Calculated properties

Task: estimate the transition-state theory on rev-vdW-DF2//r²SCAN+rVV10 result for tricarbonyl(cycloheptatriene)molybdenum adsorbed on a full inhibitor layer of bis(dimethylamino)dimethylsilane (bound by SiMe2(NMe2)2 → SiC4H12N* + C2H6N*; 1.3 per nm²), less one molecule per cell, on pristine W(110) (lateral cell area: 1.48 nm²) (remark: not checked against measurements; the adsorbed molecule has taken so much charge that it has all but reacted; with estimated vibrations).
Answer: Arrhenius activation energy for molecular desorption (250 °C) 4.84 eV, log10 of the molecular desorption rate constant in s⁻¹ at 150 °C -36.0, log10 of the molecular desorption rate constant in s⁻¹ at 250 °C -25.0 and log10 of the molecular desorption rate constant in s⁻¹ at 350 °C -17.5

Q: What does transition-state theory on HSE06-D3(BJ)//r²SCAN+rVV10 give for HfCl4 adsorbed on a full inhibitor layer of acetic acid (bound by AcOH + OH* → C2H3O2* + H2O; 5.4 per nm²), less one molecule per cell, on amorphous Al2O3 with 7.2 OH per nm² (1.11 nm² cell) (remark: not checked against measurements; one patch of a glass that a learned potential made; the reference layer relaxed to a lower form; the slab has a lower form; with estimated vibrations)?
A: The Arrhenius activation energy for molecular desorption (250 °C) is 1.82 eV, the log10 of the molecular desorption rate constant in s⁻¹ at 150 °C is -3.5, the log10 of the molecular desorption rate constant in s⁻¹ at 250 °C is 0.7 and the log10 of the molecular desorption rate constant in s⁻¹ at 350 °C is 3.5.

Q: What does transition-state theory on ωB97M-V//r²SCAN+rVV10 give for (1,3-cyclohexadiene)(p-cymene)ruthenium adsorbed on a full inhibitor layer of bis(dimethylamino)dimethylsilane (bound by SiMe2(NMe2)2 + H* → SiC4H12N* + C2H7N; 0.7 per nm²) on methylated amorphous SiO2 (a model of SiOCH), with 2.8 Si-CH3 and 1.4 OH per nm² (1.45 nm² cell) (remark: not checked against measurements; one patch of a glass that a learned potential made; the slab may have a lower form; with estimated vibrations)?
A: The Arrhenius activation energy for molecular desorption (250 °C) is 0.87 eV, the log10 of the molecular desorption rate constant in s⁻¹ at 150 °C is 8.5, the log10 of the molecular desorption rate constant in s⁻¹ at 250 °C is 10.5 and the log10 of the molecular desorption rate constant in s⁻¹ at 350 °C is 11.9.

Q: What does transition-state theory on rev-vdW-DF2//r²SCAN+rVV10 give for C6H6 adsorbed on pristine Ru(0001) (lateral cell area: 1.01 nm²) (remark: this method missed its lab check on desorption)?
A: The Arrhenius activation energy for molecular desorption (250 °C) is 2.39 eV, the log10 of the molecular desorption rate constant in s⁻¹ at 150 °C is -11.6, the log10 of the molecular desorption rate constant in s⁻¹ at 250 °C is -6.1, the log10 of the molecular desorption rate constant in s⁻¹ at 350 °C is -2.5 and the log10 of the molecular desorption rate constant in s⁻¹ at 450 °C is 0.2.

Task: estimate the transition-state theory on r²SCAN+rVV10 result for MoF6 adsorbed on a full inhibitor layer of acetic acid (bound by AcOH + NH2* → C2H3O2* + NH3; 4.3 per nm²), less one molecule per cell, on a-Si3N4 with an areal density of 4.3 per nm² for NH2 and 4.3 per nm² for NH (lateral cell area: 1.16 nm²) (remark: not checked against measurements; one patch of a glass that a learned potential made; the slab has a lower form; with estimated vibrations).
Answer: Arrhenius activation energy for molecular desorption (400 °C) 0.87 eV, log10 of the attempt frequency for molecular desorption in s⁻¹ at 400 °C 17.2, log10 of the molecular desorption rate constant in s⁻¹ at 250 °C 8.8, log10 of the molecular desorption rate constant in s⁻¹ at 400 °C 10.7 and log10 of the molecular desorption rate constant in s⁻¹ at 550 °C 11.8

Q: What does transition-state theory on r²SCAN+rVV10 give for HfCl4 adsorbed on a full inhibitor layer of trimethoxy(phenyl)silane (bound by SiPh(OMe)3 + H* → SiC8H11O2* + CH4O; 2.5 per nm²), less one molecule per cell, on amorphous HfO2 film surface with an areal OH density of 6.7/nm² (lateral cell area: 1.19 nm²) (remark: not checked against measurements; one patch of a glass that a learned potential made; the reference layer relaxed to a lower form; with estimated vibrations)?
A: The Arrhenius activation energy for molecular desorption (250 °C) is 2.53 eV, the log10 of the attempt frequency for molecular desorption in s⁻¹ at 250 °C is 18.3, the log10 of the molecular desorption rate constant in s⁻¹ at 150 °C is -11.8, the log10 of the molecular desorption rate constant in s⁻¹ at 250 °C is -6.0 and the log10 of the molecular desorption rate constant in s⁻¹ at 350 °C is -2.1.

Q: What does transition-state theory on r²SCAN+rVV10 give for bis(cyclopentadienyl)dimethylhafnium adsorbed on bare Cu(111) (0.88 nm² cell)?
A: The Arrhenius activation energy for molecular desorption (250 °C) is 0.86 eV, the log10 of the attempt frequency for molecular desorption in s⁻¹ at 250 °C is 17.3, the log10 of the molecular desorption rate constant in s⁻¹ at 150 °C is 7.1, the log10 of the molecular desorption rate constant in s⁻¹ at 250 °C is 9.0, the log10 of the molecular desorption rate constant in s⁻¹ at 350 °C is 10.4 and the log10 of the molecular desorption rate constant in s⁻¹ at 450 °C is 11.3.